H-covered Si(001)-2×1, reaction GeH3SiH3(g) + H* → SiH3* + GeH4(g) (exchange with a surface group; the molecule's Si atom gives one of its own H atoms to the leaving group, and takes the surface's) at a surface Si atom, 2.36 nm² cell by r2SCAN+rVV10 (remark: not checked against measurements; a lower path may exist) => E<sub>act</sub> (adsorbed reactants → TS) 2.05 eV, relative energy of the TS (separated reactants = 0) 1.69 eV, reverse barrier from the adsorbed products 1.99 eV, overall barrier for reaction and desorption, taken as the largest uphill energy difference from any earlier to any later state 2.05 eV
a-SiO<sub>2</sub> (1.4 free OH nm⁻²), etch step (*O)3Si(OH) + HF(g) → (*O)2SiF(OH) + *OH (HF breaking the Si-O back bond, with a neighbouring group of the surface as the proton's relay), reaction site: Si, initial bonds to O: 1.62, 1.64, 1.64 and 1.66 Å, bond broken: 1.64 Å, cell area: 1.45 nm² by rev-vdW-DF2//r2SCAN+rVV10 (remark: r2SCAN+rVV10 missed its lab check on barriers; one patch of a glass that a learned potential made; one site of one small amorphous model; other bonds change too; the surface is metastable, as it has a lower form) => E<sub>act</sub> (adsorbed reactants → TS) 1.63 eV, relative TS energy (separated reactants = 0) 1.04 eV, reverse activation barrier 1.89 eV
Ge(001) surface with a 2×1 surface unit cell and H termination, reaction GeH3SiH3(g) + H* → GeH3* + SiH4(g) (exchange with a surface group; the molecule's Ge atom gives one of its own H atoms to the leaving group, and takes the surface's) at a surface Ge atom, 2.56 nm² supercell by RPBE//r2SCAN+rVV10 (remark: not checked against measurements; the saddle covers only part of the step) => barrier height referenced to the adsorbed state 1.46 eV, saddle-point energy relative to the separated reactants 1.83 eV, reverse barrier from the adsorbed products 1.87 eV, energetic span of the reaction path, desorption included (largest rise from any state to a later one) 1.83 eV
β-Si3N4(0001) with 6.0 NH2 and 6.0 NH per nm², etch step (*N)2(*NH)SiF + HCl(g) + NH3(g) → (*N)2SiClF···*NH2 + NH3(g) (HCl adding across the Si-N back bond (to *NH), with NH3 as the proton's relay), 1.50 nm² cell by rev-vdW-DF2//r2SCAN+rVV10 (remark: r2SCAN+rVV10 missed its lab check on barriers; a higher saddle may lie on the way; a proton is already shared or passed in the adsorbed state; the saddle covers only a later part of the step) => E<sub>act</sub> (adsorbed reactants → TS) 2.77 eV
(100) surface of Si<sub>0.5</sub>Ge<sub>0.5</sub> in the 2×1 reconstruction with one H at each end of every dimer, etch step (*Ge)2(*SiH)Ge(OH) + H2O(g) + H2O(g) → (*Ge)(*SiH)Ge(OH)2 + *GeH + H2O(g) (H2O breaking the Ge-Ge back bond, with a second H2O as the proton's relay), cell area 1.22 nm² by rev-vdW-DF2//r2SCAN+rVV10 (remark: r2SCAN+rVV10 missed its lab check on barriers; one random arrangement of the alloy) => E<sub>act</sub> (adsorbed reactants → TS) 1.74 eV, relative TS energy (separated reactants = 0) 0.83 eV, reverse barrier from the adsorbed products 0.92 eV